CdHgS₂ (P3m1, #156) by GGA-PBEsol → lowest optical phonon at the zone centre (negative if imaginary) 32.60 cm⁻¹
zirconium monosulfide (P6₃/mmc, #194) by revPBE (remark: doubtful) → mean Fermi velocity 3.551 10⁵ m/s